{"formula": "In2O3 in the amorphous state", "case": "In atom (bonded to 5 O; 3.53 Å from the defect) at an O vacancy holding two H (charge 0; as two H on metals; the missing O was bonded to 4 In; nearest metals In at 2.0 Å, In at 2.2 Å, In at 2.3 Å, In at 2.4 Å and In at 3.3 Å)", "xc": "DFT-r2SCAN", "remark": "such values missed their lab check, which had only other elements; a learned potential made the glass", "C_Q(¹¹⁵In) [MHz]": 240, "quadrupole asymmetry parameter η": 0.41}
{"formula": "Zr", "sg": "P63/mmc", "case": "mode I cleavage on (11-20), cleaved between atomic layers spaced 1.62 Å apart", "xc": "PBEsol on rescaled r2SCAN geometries", "remark": "not checked against measurements; may be of another magnetic state", "ideal work of separation to form two surfaces relaxed with (1×1) periodicity [J/m²]": 3.68, "sum of the unrelaxed surface energies of the two cleavage faces (γ1 + γ2) [J/m²]": 3.90, "ideal cleavage strength (rigid separation, estimated at the opening where the r2SCAN stress peaks) [GPa]": 17.7}
{"formula": "the aqueous cleavage of the Si-H bond of Si(CH3)3-H (a cluster model of hydrogen-rich SiC or SiCO) by HF2⁻", "case": "3 further explicit waters, etchant at 1 mol/L, direct path with no adduct", "xc": "ωB97M-V/SMD//B3LYP-D4", "remark": "this method missed its lab check", "G_rel of the reactant complex (RC) at 25 °C, with the infinitely separated reactants set to zero [kJ/mol]": 25.7, "ΔG‡ vs. separated reactants (Si–F formation, Si–H cleavage, H transfer, 25 °C) [kJ/mol]": 96.2, "relative free energy of the product complex (PC) at 25 °C, with the sum of the isolated reactants set to zero [kJ/mol]": -58.1}
{"formula": "dissociation of adsorbed N2O into adsorbed N2 and O on PF3-precovered Ru(0001) (2.9 PF3 per nm²)", "case": "slab cell with a surface area of 1.02 nm²", "xc": "rev-vdW-DF2", "remark": "not checked against measurements", "reaction energy at infinite separation of the adsorbed species [eV]": -2.87}
{"formula": "scandium at the coincidence interface joining Cu(111) to bcc Ta(110)", "case": "one impurity atom per 0.78 nm², near-coincidence match of 14:10 surface cells, in-plane rotation 10.2°, misfit accommodated by straining the tantalum 3.1% and -2.7%", "xc": "RPBE", "remark": "not checked against measurements; an idealized interface, with no sites tried inside the Ta", "lowest segregation energy, referenced to a substitutional site in bulk Cu (negative values favour segregation) [eV]": -0.34}
{"formula": "ordered Ga0.875Al0.125As", "sg": "F-43m", "case": "F_As center, ordered-alloy host, Wyckoff position 16e, coordinated by 1 Al and 3 Ga (mean bond length 2.45 Å)", "xc": "DFT-HSE06", "remark": "a further charge may be stable", "max. stable charge state q [e]": 2, "lowest stable charge state [e]": 0.00}
{"formula": "Al", "sg": "Fm-3m", "case": "Au_Al at the 60° 1/2⟨110⟩ dislocation, slip vector 1/2⟨110⟩ on (111), line sense along ⟨110⟩, one defect per 8.5 Å of dislocation length", "xc": "RPBE on PBEsol geometries", "remark": "the same calculation in r2SCAN missed its lab check", "Eb to the dislocation, positive if attractive [eV]": 0.13}
{"formula": "gaseous Mo(NH2)2", "case": "name: diamidomolybdenum", "xc": "binary-encounter-Bethe (BEB) theory on G0W0 levels//ωB97X-D3(BJ)", "remark": "not checked against measurements", "total ionization cross section at an incident electron energy of 8 eV [Å²]": 0.0946, "total ionization cross section at an incident electron energy of 10 eV [Å²]": 0.856, "total ionization cross section at an incident electron energy of 12 eV [Å²]": 2.06, "total ionization cross section at an incident electron energy of 15 eV [Å²]": 3.86, "total ionization cross section at an incident electron energy of 20 eV [Å²]": 6.56, "total ionization cross section at an incident electron energy of 30 eV [Å²]": 9.86}
{"formula": "periclase (MgO)", "case": "(B_Mg + Ti_Mg) complex, charge state +2, total spin 1/2, approximate point group C1", "xc": "DFT-HSE06", "total spin-up minus spin-down population of the B atoms [electrons]": 0.00, "total spin-up minus spin-down population of the Mg atoms [electrons]": 0.01, "total spin-up minus spin-down population of the O atoms [electrons]": 0.10, "total spin-up minus spin-down population of the Ti atoms [electrons]": 0.89}
{"formula": "4H-SiC", "case": "(Al_Si + O_C) complex, 4H polytype, charge +1, on the Si site with 4 C at 1.88 to 1.89 Å and the C site with 4 Si at 1.88 to 1.90 Å, atom: Al with 3 C at 1.94 Å and 1 O at 2.07 Å, part of the defect", "xc": "r2SCAN ΔSCF", "remark": "such values missed their lab check, which had only other elements", "Al 2p core-level shift with respect to Al_Si in the -1 charge state [eV]": 1.86, "Al 2p BE shift due to initial-state effects, relative to the Al-on-Si defect at q = -1 [eV]": 1.75, "core-hole screening contribution to the Al 2p binding-energy shift with respect to substitutional Al_Si with charge -1 [eV]": 0.11}
{"formula": "elementary step Si3H8* → SiH3SiH2SiH2* + H* on the Si termination of Mo3Si(110) at 8.9 nm⁻² Cl precoverage", "case": "slab cell with a surface area of 1.35 nm²", "xc": "harmonic transition-state theory on rev-vdW-DF2", "remark": "this method missed its lab check on clean surfaces' barriers; the surface itself rearranges; the layer rearranges into a higher form than its reference, and a lower one may exist; an adsorbed state may be short-lived; the barrier may be too high, as the path starts above the reactants' lowest state; the saddle has no imaginary mode on a rigid slab; the barrier may be too low, as DFT didn't follow the whole path", "log10 of the backward rate constant in site⁻¹ s⁻¹ at 300 °C and unit coverages": 1.2}
{"formula": "PdSi", "sg": "Pnma", "case": "MnP-type structure, axes b < a < c, in shear on (010) along [100], other stresses relaxed", "xc": "DFT-PBEsol", "remark": "not checked against measurements", "engineering shear strain γ at the ideal shear strength [%]": 19.1}
{"formula": "monoclinic HfO2", "sg": "P21/c", "case": "In on Hf's site next to N on O's site, charge +3, spin 1/2, on the O site with 3 Hf at a mean 2.08 Å, about C1 symmetry, nucleus: O with 4 Hf at 2.11 to 2.26 Å, 2.52 Å from the atom with the most spin", "xc": "r2SCAN on HSE06 geometries", "¹⁷O nuclear quadrupole coupling e²Qq/h [MHz]": -1.08, "N↑ − N↓ in the atom's Voronoi cell [electrons]": 0.020}
{"formula": "F_O in a-InGaZnO4", "case": "site-averaged", "xc": "r2SCAN + transition-state theory", "remark": "a learned potential made the glass; not checked against measurements; a lower hop is often missed; one hop doesn't show how mobile it is", "decimal logarithm of the per-second rate for F hopping to another site over the lowest barrier, charge +1, at 100 °C": -10.6, "decimal logarithm of the per-second rate for F hopping to another site over the lowest barrier, charge +1, at 250 °C": -3.7, "decimal logarithm of the per-second rate for F hopping to another site over the lowest barrier, charge +1, at 400 °C": 0.1}
{"formula": "pristine (-111) facet of m-ZrO2", "case": "surface Zr atom (bonded to 6 O, and to S of the adsorbate; 1.1 Å below the adsorbate-free surface's top heavy atom) beside intact adsorbed BuSH, adsorbate coverage of 0.75 per nm²", "xc": "PBEsol ΔSCF on r2SCAN+rVV10 geometries", "remark": "its lab check passed, but had no case like this; at best metastable, as a reacted form is lower; less sure for a transition metal in a compound", "EB(Zr 3d5/2) − EB(substrate Zr 3d5/2) [eV]": 0.05}
{"formula": "second transition structure in the aqueous cleavage of the silicon-silicon bond of Si(SiH3)(OH)2-SiH3 (a cluster model of silicon) by HF", "case": "1 further explicit water, etchant at 1 mol/L, associative path; at this point: Si-Si breaks and H transfer", "xc": "ωB97M-V/SMD//B3LYP-D4", "Si–Si(leaving group) Wiberg bond index": 0.13, "q_IAO(central Si) [e]": 1.55, "charge of the departing Si atom in the intrinsic atomic orbital basis [e]": -0.27}
{"formula": "bixbyite Y2O3", "case": "Sc_Y center, ground-state structure at each charge state q", "xc": "HSEsol", "remark": "not checked against measurements", "defect relaxation volume for q = 0 [Å3]": -7.7, "biaxial strain coefficient of the formation energy, (001) plane, tensile strain positive, charge state q = 0 [meV/%]": 74, "minimum ∂E_form/∂ε over orientations, uniaxial tension along [110] with lateral relaxation, charge state 0 [meV/%]": 22, "dE_f/dε for uniaxial stress ∥ [110] (ε > 0 in tension, q = 0, max. over orientations) [meV/%]": 38}
{"formula": "amorphous indium gallium zinc oxide with an atomic ratio of In:Ga:Zn = 3:2:1", "case": "O atom (neighbours Ga at 1.84 Å (which has 4 O), In at 2.12 Å (5 O), In at 2.21 Å (6 O); 2.47 Å from the defect) at an O vacancy (charge 0; the missing O was bonded to 2 In and 2 Ga; nearest metals Ga at 1.7 Å, Ga at 1.8 Å, In at 2.0 Å, In at 2.4 Å and In at 3.5 Å)", "xc": "r2SCAN with a full core hole", "remark": "such values missed their lab check; a learned potential made the glass; includes a lasting rearrangement of the glass", "shift in the O K-edge absorption threshold with respect to the same atom without the defect [eV]": -0.22, "shift of the intensity-weighted mean energy of the O K-edge absorption vs. the same atom with the defect absent [eV]": -0.32}
{"formula": "Al7BN8", "sg": "Cm", "case": "Ag on B's site, an ordered alloy", "xc": "DD-RSH-CAM", "remark": "less sure for a partly filled d or f shell; a charge may not be stable; the carriers may be the host's own", "(2-/4-) thermodynamic transition level above the valence band edge [eV]": 5.83, "(2-/4-) thermodynamic transition level below the conduction band edge [eV]": 0.06}
{"formula": "Nb4N3", "sg": "I4/mmm", "case": "Cl_i center, 1 bar Cl2 atmosphere, in the absence of compound formation", "xc": "RPBE on rescaled r2SCAN geometries", "remark": "not checked against measurements", "log10 of the chlorine solubility (atoms per host atom) at 100 °C": -47.7, "log10 of the chlorine solubility (atoms per host atom) at 400 °C": -29.0, "log10 of the chlorine solubility (atoms per host atom) at 800 °C": -20.2}
{"formula": "ordered Ga0.75Al0.25P", "sg": "P-43m", "case": "F_i center, alloy with ordered site occupancies", "xc": "r2SCAN with HSE06 band edges", "remark": "a lower state may be missing", "max. stable charge state q [e]": 1, "lowest stable charge state [e]": -1}
{"formula": "α-cristobalite SiO2(101) with 4.9 single silanols per nm²", "case": "O atom (in C10H10O3Y; bonded to 2 O) of the adsorbed product of the step O-Y(C5H5)2* + O3 → O-Y(C5H5)(C5H5O3)* (earlier: YCp3 binds at O-H and loses Cp as CpH), coverage 0.61 per nm²", "xc": "PBEsol ΔSCF on r2SCAN+rVV10 geometries", "remark": "not checked against measurements; the product may have lower forms; less sure, as electrons probably drifted into a level that the hole pulls down", "ΔEB(O 1s) vs. gaseous O3 (O bonded to 2 O) [eV]": -7.32}
{"formula": "Ir(cod)(Cp)* + O* → Ir(cyclo[CCH2CH2CHCHCH2CH2CH])(Cp)* + OH* on Ir(211)", "case": "cod: 1,5-cyclooctadiene", "xc": "optB88-vdW//rev-vdW-DF2", "remark": "the same calculation in rev-vdW-DF2 missed its lab check; an adsorbate's ring lies on the surface, and has nearly left its metal; the barrier may be far too high, as the path may not begin at the reactant's lowest pose", "activation energy relative to the separately adsorbed reactants [eV]": 2.43}
{"formula": "ZnO", "sg": "P63mc", "case": "B4 phase, fixed isotropic pressure 4 GPa, shear plane (0001), shear direction [1-100], all other stresses relaxed, hydrostatic state as the reference for stress and strain", "xc": "DFT-r2SCAN", "strain normal to the shear plane at 1.4% shear strain [%]": 0.0, "strain normal to the shear plane at 3.5% shear strain [%]": 0.0, "strain normal to the shear plane at 7% shear strain [%]": 0.1, "strain normal to the shear plane at 10.5% shear strain [%]": 0.3, "strain normal to the shear plane at 14% shear strain [%]": 0.4, "strain normal to the shear plane at 17.5% shear strain [%]": 0.5}
{"formula": "PbF2(s)", "sg": "Fm-3m", "case": "etch reaction PbF2(s) + HCl(g) → PbFCl(g) + HF(g)", "xc": "ωB97M-V//r2SCAN+rVV10", "remark": "only r2SCAN+rVV10 has a lab check's verdict", "overall reaction energy, normalised to the number of atoms removed [eV]": 2.12}
{"formula": "excess hydrogen atom in a-Ti47N33O20", "case": "single cell, lowest-energy site, Ti neighbors at 1.84, 1.92, 1.95 and 2.19 Å, no ZPE", "xc": "RPBE on rescaled r2SCAN geometries", "remark": "not checked against measurements; a learned potential made the glass", "solution energy per atom at the most stable site relative to H2 gas [eV]": -0.27}
{"formula": "an extra Co atom in amorphous In2O3", "case": "charge -1, Fermi level at mid-gap, mean over cells' lowest sites", "xc": "DD-PBE0 on r2SCAN geometries", "remark": "not checked against measurements; a learned potential made the glass; charge or spin leaves the guest in some cells; an electronic state is unsure", "incorporation energy relative to an isolated Co atom [eV]": -2.48}
{"formula": "the gas-phase dissociative electron attachment e⁻ + MoF2Cl4 → MoFCl4 + F⁻", "xc": "CCSD(T)//ωB97X-D3(BJ)", "remark": "not checked against measurements; some of this molecule's thresholds have a large triples correction", "Eth (thermochemical, 0 K) [eV]": -0.44}
{"formula": "c-BN", "case": "B_N center, charge +1, spin 1/2, about Cs symmetry, nucleus: N with 4 B at 1.54 to 1.59 Å, 2.39 Å from the atom with the most spin", "xc": "DFT-HSE06", "remark": "the ground state is unsure", "¹⁴N principal hyperfine coupling constant (smallest in magnitude) [MHz]": 5.27, "¹⁴N principal hyperfine coupling constant (middle by magnitude) [MHz]": 5.28, "principal ¹⁴N hyperfine coupling constant of largest magnitude [MHz]": 14.6, "core-polarization correction to the ¹⁴N Fermi-contact hyperfine coupling [MHz]": -2.60}
{"formula": "amorphous indium gallium zinc oxide with an atomic ratio of In:Ga:Zn = 3:1:1", "case": "In atom (bonded to 4 O and 1 H; to 5 O without the defect; 2.11 Å from the defect) at an O vacancy holding one H (charge -1; as H on metal; the missing O was bonded to 4 In; nearest metals In at 2.2 Å, In at 2.3 Å, In at 2.5 Å, In at 2.6 Å and Ga at 3.5 Å)", "xc": "DFT-r2SCAN", "remark": "such values missed their lab check, which had only other elements; a learned potential made the glass; it may ionize in a larger cell; metals trap two of the electrons, and in HSE06 such forms are almost never as stable as charge +1", "C_Q(¹¹⁵In) [MHz]": -295, "quadrupole asymmetry parameter η": 0.75}
{"formula": "PtAl2", "sg": "Fm-3m", "case": "cubic fluorite phase, [221] tensile loading, zero lateral and shear stresses", "xc": "RPBE", "remark": "past the first instability in r2SCAN", "true tensile stress at 27.5% strain [GPa]": 16.6, "true tensile stress at 30% strain [GPa]": 16.5, "true tensile stress at 32.5% strain [GPa]": 15.7}
{"formula": "amorphous oxide of Ga and Zn in the atomic ratio 2:1", "case": "Ga atom (bonded to 4 O; 2.60 Å from the defect) at interstitial H (charge -1; as a hydroxyl; nearest metals Zn at 2.4 Å, Ga at 2.4 Å, Ga at 2.4 Å, Zn at 2.5 Å and Ga at 2.6 Å)", "xc": "HSE06 on r2SCAN geometries", "remark": "such values missed their lab check; a learned potential made the glass; metals trap two of the electrons; includes a lasting rearrangement of the glass", "⁷¹Ga quadrupole coupling constant (C_Q) [MHz]": -19.7}